First-principles data

crystal	space group	method	remark	result
Ge₃TeS₂	No. 156	HSE06	-	calculated band gap 0.80 eV
Cu3Ge	P63/mmc	r²SCAN	-	formation energy 0.02 eV per atom
Pd₂BiTe	No. 187	r²SCAN	-	adsorption energy of O by r2SCAN 1.87 eV; adsorption energy of CO by r2SCAN -1.21 eV; adsorption energy of O less that of CO by r2SCAN 3.077 eV
In₃₁RuO₃₂	No. 107	r²SCAN	the magnetic order is undecided	net magnetic moment 0.02 μB per atom